Computed values

r2SCAN+rVV10 run on pristine Ru(0001), bis(2,4-dimethylpentadienyl)ruthenium adsorbed on a full inhibitor layer of acetic acid (bound by AcOH → C2H3O2* + ½ H2; 7.6 per nm²), 1.57 nm² supercell (remark: not checked against measurements) finished: ΔE_ads for the molecularly adsorbed state (negative = stable) = -0.53 eV
r2SCAN+rVV10 run on pristine W(110), (cyclopentadienyl)tris(dimethylamido)hafnium adsorbed on a full inhibitor layer of octylphosphonic acid (bound by OctPO3H2 → PC8H18O3* + ½ H2; 5.4 per nm²), less one molecule per cell,, 1.48 nm² supercell (remark: not checked against measurements; the reference layer relaxed to a lower form) finished: ΔE_ads for the molecularly adsorbed state (negative = stable) = -0.68 eV
optB88-vdW//r2SCAN+rVV10 run on amorphous SiO2 with 4.1 OH per nm², (cyclopentadienyl)tris(dimethylamido)hafnium adsorbed on a full inhibitor layer of 2,2,6,6-tetramethyl-3,5-heptanedione (enol) (bound by Hthd + OH* → C11H19O2* + H2O; 1.4 per nm²), 1.45 nm² cell (remark: not checked against measurements; one patch of a glass that a learned potential made; the reference layer relaxed to a lower form; the slab has a lower form) finished: ΔE_ads for the molecularly adsorbed state (negative = stable) = -1.21 eV
optB88-vdW//r2SCAN+rVV10 run on a-HfO2 (6.7 OH/nm²), tricarbonyl(trimethylenemethane)ruthenium adsorbed on a full inhibitor layer of (dimethylamino)trimethylsilane (bound by SiMe3(NMe2) + H* → SiC3H9* + C2H7N; 2.5 per nm²), 1.19 nm² supercell (remark: not checked against measurements; one patch of a glass that a learned potential made) finished: ΔE_ads for the molecularly adsorbed state (negative = stable) = -0.90 eV
rev-vdW-DF2//r2SCAN+rVV10 run on pristine Cu(111), tricarbonyl(trimethylenemethane)ruthenium adsorbed on a full inhibitor layer of methanethiol (bound by MeSH → CH3S* + ½ H2; 6.1 per nm²), less one molecule per cell,, 1.48 nm² supercell (remark: not checked against measurements) finished: ΔE_ads for the molecularly adsorbed state (negative = stable) = -0.71 eV
optB88-vdW//r2SCAN+rVV10 run on TiN(100) (clean surface), tricarbonyl(trimethylenemethane)ruthenium adsorbed on a full inhibitor layer of ethanethiol (bound by EtSH → C2H5S* + ½ H2; 5.0 per nm²), less one molecule per cell,, 1.78 nm² supercell (remark: not checked against measurements) finished: ΔE_ads for the molecularly adsorbed state (negative = stable) = -1.16 eV
r2SCAN+rVV10 run on β-Si3N4(0001) with 6.0 × 10¹⁴ cm⁻² OH and 6.0 × 10¹⁴ cm⁻² NH, bis(dimethylamino)dimethylsilane adsorbed, 1.50 nm² supercell (remark: not checked against measurements; the slab has a lower form) finished: ΔE_ads for the molecularly adsorbed state (negative = stable) = -0.99 eV
rev-vdW-DF2//r2SCAN+rVV10 run on bare Mo(110), MoCl5 adsorbed on a full inhibitor layer of pinacolborane (bound by HBpin → BC6H12O2* + ½ H2; 2.6 per nm²), 1.54 nm² cell (remark: not checked against measurements; the adsorbed precursor is ionized, so this holds only at about one per cell) finished: ΔE_ads for the molecularly adsorbed state (negative = stable) = -1.80 eV
HSE06-D3(BJ)//r2SCAN+rVV10 run on a-Al2O3 (7.2 OH/nm²), bis(tert-butylimido)bis(dimethylamido)molybdenum adsorbed on a full inhibitor layer of ethanol (bound by EtOH + OH* → C2H5O* + H2O; 5.4 per nm²), 1.11 nm² supercell (remark: not checked against measurements; crowded by its periodic images; one patch of a glass that a learned potential made; the slab has a lower form) finished: ΔE_ads for the molecularly adsorbed state (negative = stable) = -0.88 eV
ωB97M-V//r2SCAN+rVV10 run on Si(100)-(2×1), with one H on each dimer atom, HfCl4 adsorbed on a full inhibitor layer of butylphosphonic acid (bound by BuPO3H2 + H* → PC4H10O3* + H2; 5.1 per nm²), 1.18 nm² cell (remark: not checked against measurements) finished: ΔE_ads for the molecularly adsorbed state (negative = stable) = -0.51 eV